crystal; symmetry; case; theory; closest scandium–selenium distance, charge state -3 [Å]; displacement of Sc from the lattice site in charge state -3 [Å]
2H-WSe2; P63/mmc; Sc on W's site; DD-RSH-CAM; 2.59; 0.01